First-principles data

DFT (LDA) predicts that a 180°-twisted PtSe2 bilayer shifted halfway from AbC AcB to AbC BaC stacking (at +4% biaxial strain, sites lettered from the bottom, anions in capitals) (remark: not checked against measurements) has an energy relative to AbC AcB stacking of 39.59 meV per unit cell and an interlayer spacing between the facing atomic planes of 2.670 Å.

optB86b-vdW gives an anti-aligned van der Waals bilayer of PtS2 with an AbC bottom layer and a CbA top layer (at +2% biaxial strain, sites lettered from the bottom, anions in capitals) (remark: not checked against measurements; sensitive to the choice of valence shells) an energy relative to AbC AcB stacking of 120.84 meV per unit cell and an interlayer spacing between the facing atomic planes of 3.639 Å.

r²SCAN+rVV10 gives an antiparallel bilayer of HfS2 with its upper layer shifted 5/12 of the cell's long diagonal from AbC CbA stacking (at +4% biaxial strain, sites lettered from the bottom, anions in capitals, AbC AcB is at 1/3) (remark: not checked against measurements) an energy relative to AbC AcB stacking of 7.41 meV per unit cell, an interlayer spacing between the facing atomic planes of 3.149 Å and an electrostatic potential step (vacuum above minus below) of -1.1 mV.

DFT (LDA) predicts that a 180°-twisted HfSe2 bilayer shifted halfway from AbC AcB to AbC BaC stacking (at +4% biaxial strain, sites lettered from the bottom, anions in capitals) (remark: not checked against measurements) has an energy relative to AbC AcB stacking of 12.89 meV per unit cell and an interlayer spacing between the facing atomic planes of 3.084 Å.

DFT (LDA) predicts that an antiparallel bilayer of SnS2 midway between AbC AcB and AbC BaC stacking (at -4% biaxial strain, sites lettered from the bottom, anions in capitals) (remark: not checked against measurements) has an energy relative to AbC AcB stacking of 16.04 meV per unit cell and an interlayer spacing between the facing atomic planes of 3.020 Å.

HSE06-D3(BJ) on r²SCAN+rVV10 geometries gives a 180°-twisted ZrSe2 bilayer shifted halfway from AbC AcB to AbC BaC stacking (at +2% biaxial strain, sites lettered from the bottom, anions in capitals) (remark: not checked against measurements; sensitive to the layer spacing, which this method didn't relax) an energy relative to AbC AcB stacking of 23.73 meV per unit cell.

DFT (LDA) predicts that an anti-aligned van der Waals bilayer of SnSe2 with an AbC bottom layer and a CbA top layer (at -2% biaxial strain, sites lettered from the bottom, anions in capitals) (remark: not checked against measurements) has an energy relative to AbC AcB stacking of 97.76 meV per unit cell and an interlayer spacing between the facing atomic planes of 3.732 Å.